Simulation summary

YGa(BO3)2 [R-3, #148], temperature: 300, grain: 20, mass of: Ga, mass: 27.0
functional: Boltzmann equation in r²SCAN, with Ga's mass set to 27
mean lattice thermal conductivity in grains of 20 nm at 300 K by the Boltzmann equation in r2SCAN, with one element's mass changed: 4.40 W/(m K)

wurtzite AlN [P63mc], temperature: 300, grain: 20, mass of: N, mass: 86.6
functional: Boltzmann equation in r²SCAN+rVV10, with N's mass set to 86.6
mean lattice thermal conductivity in grains of 20 nm at 300 K by the Boltzmann equation in r2SCAN, with one element's mass changed: 21.29 W/(m K)

AlBN2 [I-42d, #122], temperature: 300, grain: 20, mass of: B, mass: 27.0
functional: Boltzmann equation in r²SCAN, with B's mass set to 27
mean lattice thermal conductivity in grains of 20 nm at 300 K by the Boltzmann equation in r2SCAN, with one element's mass changed: 18.68 W/(m K)